We ran PBE+D3(BJ) on an ultrathin sheet of SSeSn [C2/m, monoclinic] (number of layers: 1) and found that its ionization energy is 6.12 eV.

We ran SCAN on the (11-20) facet of BGaP2 [P3m1, trigonal] (slab thickness = 3.5 Å) and found that its ionization energy is 5.82 eV.

When a slab model of the (110) surface of InSb (with a thickness of about 12 Å) is calculated with HSE06@PBE, the ionization energy is 4.77 eV.

As measured, the (110) surface of AlSb (F-43m) has an ionisation energy of 5.15 eV (single crystal, (110) face, photoelectric threshold). We ran HSE on the (110) facet of AlSb (slab thickness = 10.9 Å) and found that its ionization energy is 5.28 eV.

When a sheet of tolbachite (CuCl2) [C2/m] (2 layers) is calculated with PBE0, the ionization energy is 8.37 eV.

When an ultrathin sheet of 3R-MoSe2 (2 monolayers) is calculated with LDA (remark: doubtful), the ionization energy is 5.32 eV.

When an ultrathin sheet of BiC2V [P63mc, hexagonal] (number of layers: 1) is calculated with optB86b-vdW (remark: doubtful), the ionization energy is 6.04 eV.

We ran PBE+D3(BJ) on an ultrathin sheet of ordered In0.5Ga0.5Se [R3m, rhombohedral] (3 monolayers) (remark: doubtful) and found that its ionization energy is 5.13 eV.

When the (100) surface of SnSi2Ge3 [I-4m2] (6.1 Å film, hydrogen-capped) is calculated with HSE, the ionization energy is 4.88 eV.

When the (11-20) facet of AsGaInN [P3m1, trigonal] (slab thickness = 7.2 Å) is calculated with GGA-PBEsol, the ionization energy is 4.67 eV.

When the (010) facet of ordered Ga0.25Al0.75N [Cm, monoclinic] (slab thickness = 4.7 Å) is calculated with GGA-PBEsol, the ionization energy is 5.48 eV.

When the (11-20) surface of ZnSiN2 [R3m] (9.2 Å film) is calculated with HSE06@PBE, the ionization energy is 6.41 eV.

We ran LDA on the (001) facet of scheelite-type GeO4Th (slab thickness = 5.7 Å) and found that its ionization energy is 6.92 eV.

Experimentally, BrCs (Pm-3m) has an ionisation energy of 7.29 eV (photoelectric threshold). When the (110) facet of CsCl-type BrCs [Pm-3m, cubic] (slab thickness = 9.0 Å) is calculated with GGA-PBE, the ionization energy is 5.15 eV.

We ran HSE03 on a sheet of Sn3SeS2O3 (remark: doubtful) and found that its ionization energy is 6.82 eV.

We ran GGA-PBE on the (100) facet of beta-NaFeO2-type GeN2Zn (slab thickness = 8.2 Å) and found that its ionization energy is 5.50 eV.

When the (11-20) surface of Zn2STe [P3m1] (6.1 Å film) is calculated with LDA, the ionization energy is 5.72 eV.

We ran PBE+D3(BJ) on a sheet of Pt4SeS7 [P3m1] (2 layers) (remark: doubtful) and found that its ionization energy is 5.58 eV.

We ran r2SCAN+D3(BJ) on a sheet of Pt2SSe3 [Cm] (1 layer) (remark: doubtful) and found that its ionization energy is 6.24 eV.

When the (001) facet of NbNiO4 [P2/c, monoclinic] (slab thickness = 5.0 Å) is calculated with optB88-vdW, the ionization energy is 6.73 eV.

We ran GGA-PBE on an ultrathin sheet of S4SnTi and found that its ionization energy is 6.39 eV.

When the (10-11) surface of In2S3 [R-3c] (8.2 Å film) is calculated with PBE+D3, the ionization energy is 6.70 eV.

We ran GGA-PBE on the (010) facet of AlAs6Ga5 [Cm, monoclinic] (slab thickness = 12.2 Å) and found that its ionization energy is 5.00 eV.

When the (10-10) facet of ordered Cs0.5Rb0.5Cl [P-3m1, trigonal] (slab thickness = 16.0 Å) is calculated with r²SCAN, the ionization energy is 6.57 eV.

We ran LDA on an ultrathin sheet of BiS3Sb [R3m, rhombohedral] (2 monolayers) (remark: doubtful) and found that its ionization energy is 5.91 eV.

When the (11-20) facet of AlGaO3 [R3c, rhombohedral] (slab thickness = 7.3 Å) is calculated with PBEsol+D3(BJ), the ionization energy is 7.09 eV.

When the (0001) surface of alpha-quartz GeO2 [P3221] (5.7 Å film) is calculated with PBE0@PBE, the ionization energy is 9.88 eV.

When the (010) surface of Al3P2As [Imm2] (11.8 Å film) is calculated with GGA-PBE, the ionization energy is 5.47 eV.

We ran GGA-PBEsol on the (11-20) facet of As2GaIn2P [P3m1, trigonal] (slab thickness = 4.2 Å) and found that its ionization energy is 5.25 eV.

When the (010) facet of CdMgO3Zn [Cm, monoclinic] (slab thickness = 8.3 Å) is calculated with GGA-PBE, the ionization energy is 5.59 eV.

We ran HSEsol on an ultrathin sheet of InSSe2Y (remark: doubtful) and found that its ionization energy is 7.56 eV.

When a slab model of the (001) surface of ordered Zr0.5Ti0.5O2 (film thickness ca. 8 Å, Miller indices {001} referred to the underlying tetragonal lattice) is calculated with GGA-PBE, the ionization energy is 6.20 eV.